Computed values

1. NbPt2 in Fd-3m, cubic, on the lattice of NbCo2: DFT-HSE06 density of states N(E) averaged over approximately E_F ± 0.2 eV 0.716 states/eV per atom
2. PtAg2CuAl4 in P3m1, trigonal: DFT (LDA) density of states N(E) averaged over approximately E_F ± 0.2 eV 0.181 states/eV per atom
3. Fe2Ga2S5 in P-3m1: PBEsol+SOC (remark: not the ground state) density of states N(E) averaged over approximately E_F ± 0.2 eV 0.783 states/eV per atom, largest local spin magnetic moment μ_spin 3.236 μ_B, largest single-atom μ_orb (magnitude) 0.104 μ_B
4. CaPd2Ge2 in I4/mmm: r²SCAN+SOC density of states N(E) averaged over approximately E_F ± 0.2 eV 0.499 states/eV per atom
5. Pt3Rh in P-6m2, hexagonal: HSEsol density of states N(E) averaged over approximately E_F ± 0.2 eV 1.387 states/eV per atom, average Fermi velocity 3.714 10⁵ m/s
6. Pb3Se4 in C2/m, monoclinic: DFT-r2SCAN density of states N(E) averaged over approximately E_F ± 0.2 eV 0.512 states/eV per atom
7. TaPt2 in Cmcm, orthorhombic, +1.5% uniaxial strain along [100]: optB88-vdW density of states N(E) averaged over approximately E_F ± 0.2 eV 0.421 states/eV per atom, ΔE vs. the undeformed cell 3.316 meV atom⁻¹, uniaxial stress σ (positive in tension) 4.315 GPa
8. WRu2Ga in P4/mmm: DFT (LDA) density of states N(E) averaged over approximately E_F ± 0.2 eV 0.610 states/eV per atom, average Fermi velocity 4.813 10⁵ m/s, Drude plasma energy ħω_p averaged over directions 5.675 eV, ab-plane unscreened plasma frequency 6.719 eV, ħω_p,c 2.515 eV, ρ × λ (directional average) 8.991 10⁻¹⁶ Ω m²
9. Nb2Ti2GeSi in P4mm, tetragonal: DFT-HSE06 density of states N(E) averaged over approximately E_F ± 0.2 eV 0.449 states/eV per atom, shear modulus (VRH average) 75.06 GPa, modulus of elasticity (Hill average) 197.2 GPa, c11 246.0 GPa, c12 170.9 GPa, c13 99.18 GPa
10. CuGaSe2 in P3m1, trigonal, on the lattice of CuInSe2: DFT-HSE06 density of states N(E) averaged over approximately E_F ± 0.2 eV 0.102 states/eV per atom
11. ScHfCu4 in P4/mmm, tetragonal: SOGGA density of states N(E) averaged over approximately E_F ± 0.2 eV 0.429 states/eV per atom
12. h-ZrRuP in P-62m: vdW-DF (remark: doubtful: the average over energy may be far from the value at the Fermi level itself, and can even change the other way) density of states N(E) averaged over approximately E_F ± 0.2 eV 0.680 states/eV per atom
13. W2IrNi in P4/mmm, on the lattice of W2IrRh: MS-PBEl density of states N(E) averaged over approximately E_F ± 0.2 eV 0.866 states/eV per atom, average Fermi velocity 3.906 10⁵ m/s
14. In2Al2PSb3 in R3m, -3% biaxial strain in the (0001) plane, other dimensions held: DFT-PBEsol density of states N(E) averaged over approximately E_F ± 0.2 eV 0.090 states/eV per atom, ΔE vs. the undeformed cell 21.36 meV atom⁻¹, ⟨σ_∥⟩ (tension positive) -4.095 GPa
15. Ni2AuZn3 in P4/mmm: rSCAN density of states N(E) averaged over approximately E_F ± 0.2 eV 0.380 states/eV per atom
16. AgCdBi in C2/m, monoclinic: DFT-PBEsol density of states N(E) averaged over approximately E_F ± 0.2 eV 0.224 states/eV per atom, shear modulus (VRH average) 12.61 GPa, modulus of elasticity (Hill average) 35.33 GPa, Poisson's ratio (Voigt–Reuss–Hill average) 0.401, aggregate compressional wave velocity V_P 2.794 km/s, transverse sound velocity v_t of the polycrystalline aggregate 1.135 km/s
17. SrMgPtGe2 in I-4m2, tetragonal, +2.25% biaxial strain in the (001) plane, other dimensions held: DFT (LDA) density of states N(E) averaged over approximately E_F ± 0.2 eV 0.380 states/eV per atom
18. AlHfIr2 in Fm-3m, on the lattice of MgHfIr2: DFT-PBEsol density of states N(E) averaged over approximately E_F ± 0.2 eV 0.905 states/eV per atom, average Fermi velocity 3.070 10⁵ m/s, Drude plasma energy ħω_p averaged over directions 4.727 eV, ρ × λ (directional average) 8.268 10⁻¹⁶ Ω m²
19. VWCN in P3m1, trigonal, +1.6% uniaxial strain along [11-20], other dimensions held: DFT-r2SCAN density of states N(E) averaged over approximately E_F ± 0.2 eV 0.188 states/eV per atom, average Fermi velocity 2.782 10⁵ m/s, ΔE vs. the undeformed cell 5.003 meV atom⁻¹, uniaxial stress σ (positive in tension) 10.32 GPa
20. α-TiAu, +2.4% uniaxial strain along [001]: rMS-RPBEl density of states N(E) averaged over approximately E_F ± 0.2 eV 0.512 states/eV per atom, average Fermi velocity 4.413 10⁵ m/s, ΔE vs. the undeformed cell 3.127 meV atom⁻¹, uniaxial stress σ (positive in tension) 2.610 GPa
21. AuCu in P2_13, cubic: DFT-PBEsol density of states N(E) averaged over approximately E_F ± 0.2 eV 0.360 states/eV per atom
22. MnGa2Sn6 in P-62m, hexagonal: DFT-HSE06 (remark: not the ground state) density of states N(E) averaged over approximately E_F ± 0.2 eV 0.435 states/eV per atom, largest local spin magnetic moment μ_spin 4.341 μ_B
23. TiAuAl in I4mm, tetragonal: DFT (LDA) density of states N(E) averaged over approximately E_F ± 0.2 eV 0.562 states/eV per atom, average Fermi velocity 3.853 10⁵ m/s
24. Nb3Rh2Pt in P4/mmm, tetragonal: HSE12s density of states N(E) averaged over approximately E_F ± 0.2 eV 0.671 states/eV per atom
25. Mg2NbAg3 in P4/mmm, tetragonal: DFT-HSE06 density of states N(E) averaged over approximately E_F ± 0.2 eV 0.366 states/eV per atom
26. TaZr3C2N2 in P-6m2, hexagonal, on the lattice of TaNb3C2N2: DFT-PBEsol density of states N(E) averaged over approximately E_F ± 0.2 eV 0.341 states/eV per atom
27. Ti4CrC4 in I4/m: DFT-PBEsol density of states N(E) averaged over approximately E_F ± 0.2 eV 0.481 states/eV per atom, DOS spin polarization near E_F 20.82 %, shear modulus (VRH average) 157.3 GPa, modulus of elasticity (Hill average) 377.9 GPa, c11 430.8 GPa, c12 95.95 GPa
28. WNi3 in Pm-3n, cubic: DFT-HSE06 density of states N(E) averaged over approximately E_F ± 0.2 eV 0.245 states/eV per atom, shear modulus (VRH average) 77.59 GPa, modulus of elasticity (Hill average) 212.5 GPa, c11 515.5 GPa, c12 148.5 GPa, c44 39.77 GPa
29. RhAg4 in I4/m, tetragonal, -2.4% uniaxial strain along [001]: DFT-PBEsol density of states N(E) averaged over approximately E_F ± 0.2 eV 0.481 states/eV per atom, ΔE vs. the undeformed cell 2.029 meV atom⁻¹, uniaxial stress σ (positive in tension) -1.585 GPa
30. LaNiC2 in Amm2, orthorhombic: DFT (LDA) density of states N(E) averaged over approximately E_F ± 0.2 eV 0.507 states/eV per atom, average Fermi velocity 3.004 10⁵ m/s
31. SnMoS4 in Cm, monoclinic, +4.5% biaxial strain in the (100) plane, other dimensions held: DFT-HSE06 density of states N(E) averaged over approximately E_F ± 0.2 eV 0.256 states/eV per atom
32. Ir3Cu in R-3m, on the lattice of Ir3Pt: MVS density of states N(E) averaged over approximately E_F ± 0.2 eV 0.770 states/eV per atom, average Fermi velocity 5.659 10⁵ m/s